Computed values

Q: What does SevenNet-l3i5 (machine-learned potential) give for cubic perovskite AgMgF₃ [Pm-3m] (with the lattice vectors of NaMgF₃)?
A: The bulk elastic modulus is 86 GPa.

Task: estimate the DFT-LDA result for ScGa₄AlN₆ [P3m1] (remark: doubtful: it includes the strain energy of another functional's geometry).
Answer: heat of formation -1.12 eV per atom

Q: What does GGA-PBEsol give for NiCu₅ [P4/mmm]?
A: The unit-cell edge length a is 2.510 Å, the unit-cell parameter c is 10.62 Å, the D_calc is 9.338 g/cc, the average nearest-neighbour interatomic distance is 2.492 Å, the minimum first-shell distance around Ni is 2.474 Å and the longest Ni bond length in the first coordination shell is 2.510 Å.

Task: estimate the GGA-PBE result for ordered Si₀.₅Ge₀.₅ [C2/m] (ε_biax = -1.5% in the (100) plane).
Answer: calculated E_gap 0.34 eV
Experiment gives Si0.5Ge0.5 (alloy, amorphous) an optical gap of 1.43 eV (film, hydrogenated a-Si,Ge:H, about 50 at.% Ge, magnetron sputtered, Tauc plot).